Computed values

We ran r²SCAN+SOC on NiAsSe in P213 (r2SCAN structure) and found that its mean Fermi velocity vF is 4.11 ×10⁵ m/s. When AgMo6S8 in R-3 (r²SCAN geometry) is calculated with r²SCAN+SOC, the mean Fermi velocity vF is 2.07 ×10⁵ m/s. We ran r²SCAN+SOC on Ca2GePd3 in R-3m (r²SCAN geometry) and found that its mean Fermi velocity vF is 7.20 ×10⁵ m/s. When Pd5SeZn in P4/mmm (r²SCAN geometry) is calculated with DFT-HSE06, the mean Fermi velocity vF is 6.43 ×10⁵ m/s. We ran DFT-PBEsol on B2 AuLu in Pm-3m (r²SCAN geometry) and found that its mean Fermi velocity vF is 8.03 ×10⁵ m/s. When BaPb in Cmcm (at the r2SCAN equilibrium geometry, lattice constants ordered c < a < b) is calculated with LAK, the mean Fermi velocity vF is 5.40 ×10⁵ m/s. We ran r²SCAN+SOC on GaSn3Zr5 in P63/mcm (r²SCAN geometry) and found that its mean Fermi velocity vF is 3.34 ×10⁵ m/s. We ran DFT-PBEsol on K2Mg5Sn3 in I4/mmm (r²SCAN geometry) and found that its mean Fermi velocity vF is 3.56 ×10⁵ m/s.